{"formula": "the aqueous cleavage of the In-O bond of In(OH)2(H2O)-OZn(OH)(H2O)2 (a cluster model of an oxide of In, Ga, Zn or Sn, such as IGZO or ITO) by HF with H3O⁺", "case": "3 further explicit waters, etchant at 1 mol/L, its parts already together, a path on which the metal first binds the new group", "xc": "ωB97M-V/SMD//B3LYP-D4", "remark": "this method missed its lab check; the metal has fewer neighbors than in many solids, so may react far more easily than its film; the metal may hold too few waters; ωB97M-V's barriers on metals are below measured ones; forms with a further bridge, which can be much lower, were left out", "gas-phase electronic energy component of the Gibbs free energy of activation at 25 °C [kJ mol⁻¹]": 72.5, "solvation contribution to the Gibbs free energy of activation (implicit solvent, 25 °C) [kJ mol⁻¹]": -24.8, "ΔZPE‡ at 25 °C [kJ mol⁻¹]": -5.3, "thermal enthalpy term in the activation free energy at 25 °C [kJ mol⁻¹]": -4.8, "entropy term (-TΔS) of the free energy barrier at 25 °C [kJ mol⁻¹]": 10.6}
{"formula": "Ir(100) with adsorbed cyclo-C(CH)CCCCH(O)", "xc": "r²SCAN+rVV10//rev-vdW-DF2", "remark": "the same calculation in rev-vdW-DF2 missed its lab check", "formation energy referenced to gas-phase CH4, H2O and H2 [eV]": 9.07}
{"formula": "amorphous Si3N4 with one added Pb atom", "case": "charge 0, mean over cells' lowest sites", "xc": "PBEsol on r²SCAN geometries", "remark": "not checked against measurements; a learned potential made the glass; the guest binds to a flaw of the glass in some cells", "solution energy relative to bulk Pb [eV]": 1.27}
{"formula": "antipolar Pbca HfO2 (001) slab in vacuum (6 cation layers)", "case": "indexed on a 10.0 × 5.2 × 5.0 Å cell, bare, doped with 1 Si for Hf per 52 Å² cell, dopants in the outermost cation layer", "xc": "r²SCAN+rVV10", "remark": "not checked against measurements", "E_sol (α-cristobalite in, m-HfO2 out) [eV per Si]": -0.431, "Δ(E_vac,near − E_vac,far) on doping (faces near to and far from the dopants) [eV]": -1.34}
{"formula": "transition structure for formation of TaH4F and SiH3F via gas-phase ligand exchange of TaH3F2 with SiH4", "case": "singlet path", "xc": "ωB97X-D3(BJ)", "breaking tantalum–fluorine bond distance [Å]": 2.15, "Ta–F Mayer BO (bond being broken)": 0.39, "breaking silicon–hydrogen bond distance [Å]": 1.63, "Si–H Mayer BO (bond being broken)": 0.56, "forming Ta–H bond length [Å]": 1.93, "Mayer bond index for the forming Ta-H bond": 0.38}
{"formula": "indium gallium oxide (amorphous, 1 In per 5 Ga)", "case": "Ga atom (bonded to 5 O; 2.52 Å from the defect) at interstitial H (charge +1; as a hydroxyl; nearest metals Ga at 2.4 Å, Ga at 2.5 Å, Ga at 2.6 Å, Ga at 3.0 Å and Ga at 3.4 Å)", "xc": "LAK on r²SCAN geometries", "remark": "such values missed their lab check; a learned potential made the glass", "⁷¹Ga quadrupolar coupling constant C_Q [MHz]": 27.7}
{"formula": "one Mn adatom at the A step of Mg(0001), the step with a square microfacet", "xc": "transition-state theory on RPBE with r²SCAN+rVV10's prefactor", "remark": "the same calculation in r2SCAN+rVV10 missed its lab check on barriers; the adatom is metastable, as it's lower once it enters or rearranges the surface", "jump rate per path over the step edge to the lower terrace at 25 °C [s⁻¹]": 5.3e+08, "jump rate per path over the step edge to the lower terrace at 100 °C [s⁻¹]": 2.8e+09, "jump rate per path over the step edge to the lower terrace at 250 °C [s⁻¹]": 1.8e+10, "jump rate per path over the step edge to the lower terrace at 400 °C [s⁻¹]": 5.1e+10}
{"formula": "clean amorphous Al2O3", "case": "C atom (bonded to 2 H, C and Zn) of intact adsorbed ZnEt2, coverage 0.90 per nm²", "xc": "PBEsol ΔSCF on r²SCAN+rVV10 geometries", "remark": "its lab check passed, but had no case like this; one small patch, and a learned potential made the glass; at best metastable, as a reacted form is lower; a bond of the surface opens", "C 1s BE (vs. E_vac of the adsorbate-free surface, one-point calibration to experiment) [eV]": 289.09}
{"formula": "2H-MoSe2", "sg": "#194", "case": "potassium substitutional on molybdenum", "xc": "r²SCAN+rVV10 with HSE06 band edges", "ZPL energy for hole capture by the -2 charge state [eV]": 0.87, "relaxation energy E_rel (hole capture, initial charge -2) [eV]": 0.04, "PL FWHM (300 K, hole capture, initial charge -2) [eV]": 0.11}
{"formula": "amorphous In-Ga oxide (In:Ga = 2:1)", "case": "O atom (bonded to 3 In and 1 Ga; 2.57 Å from the defect) at an O vacancy (charge 0; the missing O was bonded to 2 In and 1 Ga; nearest metals Ga at 1.5 Å, In at 1.9 Å, In at 2.4 Å, In at 3.2 Å and Ga at 3.3 Å)", "xc": "LAK on r²SCAN geometries", "remark": "such values missed their lab check; a learned potential made the glass; the sign means little, as η is near 1", "C_Q (e²qQ/h) of ¹⁷O [MHz]": 1.75}
{"formula": "hydroxylated (101) face of α-cristobalite SiO2 with 4.9 OH nm⁻² present as single silanols", "case": "band of the bend of OH bonded to Si (mixed with the Si-O stretch of OH bonded to Si; the lower in wavenumber of 2 such; one mode per cell) at the reacting site before the step O-HfCl3* + iPrOH → O-HfCl2(OiPr)* + HCl (earlier: HfCl4 binds at O-H and loses Cl as HCl), 1.6 nm² cell", "xc": "r²SCAN+rVV10", "remark": "such values missed their lab check in r2SCAN+rVV10", "wave number (harmonic) [cm^-1]": 874}
{"formula": "amorphous In-Ga-Zn oxide (In:Ga:Zn = 10:1:1)", "case": "Zn atom (bonded to 3 O; to 4 O without the defect; 2.74 Å from the defect) at an O vacancy holding one H (charge +1; as H on metal; the missing O was bonded to 3 In and 1 Zn; nearest metals In at 2.2 Å, In at 2.3 Å, Zn at 2.7 Å, In at 2.7 Å and Zn at 3.6 Å)", "xc": "LAK on r²SCAN geometries", "remark": "such values missed their lab check; a learned potential made the glass", "zinc-67 quadrupolar coupling C_Q [MHz]": 49.3}
{"formula": "product complex of the gas-phase ligand exchange Al(CH3CH(CH3)O)(CH3)2 + In(CH3)3 → Al(CH3)3 + In(CH3CH(CH3)O)(CH3)2", "case": "singlet", "xc": "ωB97X-D3(BJ)", "relative entropy at 298 K and 1 bar (vs. separated reactants) [J/(mol K)]": -217.1, "overall charge on the first reactant's atoms by Hirshfeld (stockholder) partitioning [e]": -0.12}
{"formula": "m-HfO2", "case": "lutetium substitutional on hafnium neighboring a scandium substitutional on hafnium, in its lowest form at each charge", "xc": "DD-r²SCAN", "remark": "the pair may not be bound; not checked against measurements", "algebraically smallest eigenvalue of P_ij, the elastic dipole tensor, in the -2 charge state with E_F at the valence-band edge (positive if the crystal expands) [eV]": 5.7, "intermediate principal value of the elastic dipole tensor (positive = expansive) for charge state -2, Fermi level at the VBM [eV]": 6.2, "highest principal component of the elastic dipole tensor, P_max (charge state -2, Fermi level at the valence band maximum, positive for expansion of the host) [eV]": 15.4}
{"formula": "bare AlN(10-10) surface", "case": "surface N atom (bonded to 3 Al, and to C of the adsorbate; 0.1 Å above the adsorbate-free surface's top heavy atom; one of 2 alike) beside reacted dicobalt hexacarbonyl tert-butylacetylene (rearranged), coverage 0.59 per nm²", "xc": "r²SCAN ΔSCF on r²SCAN+rVV10 geometries", "remark": "its lab check passed, but had no case like this; other products may be lower", "N 1s BE (vs. E_vac of the adsorbate-free surface, one-point calibration to experiment) [eV]": 403.02, "ΔE_B(N 1s) relative to the substrate line [eV]": 1.92, "initial-state component of the N 1s binding energy shift with respect to the substrate line [eV]": 1.79, "screening component of the substrate-referenced nitrogen 1s binding-energy shift [eV]": 0.13}
{"formula": "vacancy-compensated Sc-doped Pca2₁ HfO2, Sc on 6.25% of cation sites and vacancies on 1.56% of O sites", "case": "(001) film at +1% biaxial strain, one quasi-random Hf30Sc2O63 cell, uniform polarization reversal with the polar and spacer layers swapping roles", "xc": "r²SCAN+rVV10", "remark": "this method missed its lab check; real films switch at far lower fields", "E_c,int from the path's maximum slope, forward direction [MV/cm]": 25.6, "E_c (intrinsic, max. path slope, backward) [MV/cm]": 25.8}